Computed values

* tetragonal Cs2ClF [P4/mmm]: LDA (remark: doubtful: the cell and its end members may not have kept one structure) energy of mixing from CsF and CsCl in the Fm-3m structure 119.0 meV/atom